Calculated properties

Sr2Nb2O7 (Cmcm)
functional: r2SCAN
pressure coefficient of the band gap dE_g/dP: 22.0 meV/GPa
calculated change in band gap per unit volumetric strain: -2.73 eV
calculated V(∂Eg^dir/∂V): -2.51 eV
hydrostatic bulk modulus: 124 GPa

Ag1 Ir2 La4 (R-3m)
functional: r²SCAN+rVV10
per-atom electron population of the occupied La(5d) states: 2.1
centroid of the occupied La 5d PDOS (EF = 0): -2.30 eV
per-atom electron population of the occupied La(4f) states: 0.2
centroid of the occupied La 4f PDOS (EF = 0): -2.33 eV
per-atom electron population of the occupied Ir(5d) states: 8.0
centroid of the occupied Ir 5d PDOS (EF = 0): -2.76 eV

GeF3 (P42/mcm)
functional: r²SCAN shifted to the HSE06 gap
refractive index at 589 nm (E ⊥ c): 1.70
refractive index nc at 589 nm: 1.69

Fe1 Ge1 La1 N1 (P4/nmm)
functional: r2SCAN
reflectivity at 450 nm: 35 %
reflectivity at 550 nm: 35 %
reflectivity at 633 nm: 39 %
reflectivity at 650 nm: 38 %

Ca1 Hf1 Zn17 (R3m)
functional: r2SCAN
g(EF): 0.23 per eV per atom

NbRhCu (I4mm)
functional: r2SCAN
g(EF): 0.80 per eV per atom

Ba6 Bi4 O1 (P4/mnc)
functional: r²SCAN+rVV10 shifted to the HSE06 gap
refractive index at 589 nm (E ⊥ c): 3.07
refractive index nc at 589 nm: 3.50

Ga8 La3 Rh3 (Immm)
functional: r2SCAN
ΔEf: -0.77 eV/atom

Fe1 Ir1 P2 Sr1 (I-4m2)
functional: r2SCAN
avg. Bader vol. (Sr): 18.5 Å^3
avg. Bader vol. (Fe): 11.5 Å^3
avg. Bader vol. (Ir): 20.1 Å^3
avg. Bader vol. (P): 20.3 Å^3

Co1 Ge1 S1 (P2_1)
functional: r2SCAN
per-atom electron population of the occupied S(3p) states: 4.4
occupied S 3p band center relative to the valence band maximum: -4.61 eV

Ca1 Ga2 Se4 (Fddd)
functional: r2SCAN
avg. Bader vol. (Ca): 15.0 Å^3
avg. Bader vol. (Ga): 14.0 Å^3
avg. Bader vol. (Se): 33.4 Å^3

skutterudite SrPt4Ge12
functional: r2SCAN
average volume per atom: 19.2 Å³ per atom

As1 Cu1 O6 Zn2 (C2/c)
functional: r2SCAN
compression modulus: 166 GPa

Ac3 Co1 O9 Zn2 (P-3m1)
functional: r²SCAN+U
average volume per atom: 12.2 Å³ per atom

BiIrSe (P213)
functional: r2SCAN
first-neighbor distance r(Ir–Se): 2.57 Å
first-neighbor distance r(Bi–Ir): 2.70 Å

Hf3ZrAl8 (R3m)
functional: r2SCAN
imaginary part of the interband dielectric function at 3 eV: 17
imaginary part of the interband dielectric function at 5 eV: 12

Hg1 Na2 Se4 Zr1 (P2/m)
functional: r²SCAN+rVV10
average volume per atom: 24.0 Å³ per atom

Ir1 Rh1 Sn1 Zn1 (F-43m)
functional: r2SCAN
remark: elastically unstable
calculated density: 13.2 g/cm3

CuIrF6 (P-1)
functional: r²SCAN+U
depth of the other spin channel's band edge below the valence band maximum: 0.24 eV
opposite-spin CBM relative to the overall CBM: 2.15 eV

Sc2PdCuGa4 (Amm2)
functional: r2SCAN
ΔEf: -0.66 eV/atom

Ni1 Pd3 Sn2 (Ibam)
functional: r2SCAN
avg. Bader vol. (Ni): 12.7 Å^3
avg. Bader vol. (Pd): 18.0 Å^3
avg. Bader vol. (Sn): 16.9 Å^3

Cr1 In2 Rh4 Sc1 (P4/mmm)
functional: r²SCAN + spin-orbit coupling
MCA constant: 0.40 MJ/m³
MAE: 0.32 meV per magnetic atom

C13H9ClO2 (P-1)
functional: r²SCAN+rVV10
per-atom electron population of the occupied Cl(3p) states: 5.1
occupied Cl 3p band center relative to the valence band maximum: -2.79 eV

Ca2 O6 V1 Y1 (P2_1/c)
functional: r2SCAN
per-atom electron population of the occupied Y(4d) states: 1.3
occupied Y 4d band center relative to the valence band maximum: -2.40 eV
per-atom electron population of the occupied V(3d) states: 2.8
occupied V 3d band center relative to the valence band maximum: -3.40 eV
per-atom electron population of the occupied O(2p) states: 5.0
occupied O 2p band center relative to the valence band maximum: -1.78 eV